crystal	space group	method	remark	orientationally averaged effective hole mass (harmonic average) [m₀]
Y2MgSiO6	R-3, rhombohedral	PBEsol	doubtful	1.962